DFT-r2SCAN run on Ba3UAgS6 in R-3c, Pa substituting for U, 1 in 4 finished: net spin magnetisation per cell = 3 μ_B, largest local spin magnetic moment μ_spin = 1.165 μ_B
optPBE-vdW run on PdAuSnSb, (11-20) film, about 8 Å thick, with In for the outermost Sn finished: electronic DOS in a window of about ±0.2 eV centered on the Fermi energy = 0.503 states/eV per atom
DFT-HSE06 run on potassium titanium iron oxide K2TiFeO6 in P4mm, #99 finished: electronic DOS in a window of about ±0.4 eV centered on the Fermi energy = 0.091 states/eV per atom, spin polarization near EF = 39.67 %, largest local spin magnetic moment μ_spin = 2.472 μ_B
DFT-r2SCAN run on Fe2Co2Ni in R3m finished: electronic DOS in a window of about ±0.2 eV centered on the Fermi energy = 0.870 states/eV per atom, spin polarization near EF = -69.87 %, largest local spin magnetic moment μ_spin = 2.902 μ_B
DFT-r2SCAN run on HfZrRuRh in F-43m, (110) surface, 6.9 Å film (remark: doubtful) finished: electronic DOS in a window of about ±0.2 eV centered on the Fermi energy = 0.555 states/eV per atom
DFT-PBEsol run on magnesium manganese zinc selenide MgMnZn4Se6 in P-6, #174 finished: average volume per atom = 22.4 Å3/atom
DFT (LDA) run on U2Fe2Sn intermetallic in P4/mbm, #127, (100) surface, 3.6 Å thick film (remark: doubtful: it includes the strain energy of another functional's geometry) finished: surface energy = 2.02 J m⁻²
TASK run on zirconium tin sulfide ZrSn3S8 in P-3m1, #164, phosphorus-for-sulfur substitution (site 4 of 4), substitution level 1/24 finished: net spin magnetisation per cell = 1 μ_B, largest local spin magnetic moment μ_spin = 0.294 μ_B
DFT-r2SCAN run on barium copper tin antimonide BaCuSnSb in Cmcm, #63, (001) surface, 12.0 Å thick film finished: calculated band gap Eg = 0.00 eV
DFT-r2SCAN run on AgCu2Al intermetallic in Pmmn, #59, (100) surface, 12.9 Å thick film finished: electronic DOS in a window of about ±0.2 eV centered on the Fermi energy = 0.368 states/eV per atom
DFT-PBEsol run on chalcopyrite copper aluminum telluride, gold-for-aluminum substitution, substitution level 1/10 (remark: doubtful) finished: energy of substitution = 1.31 eV
DFT-HSE06 run on Ca4Pt2Pd, (0001) film, about 8 Å thick (on the ordered crystal's own axes), with Sr for the outermost Ca finished: calculated band gap Eg = 0.00 eV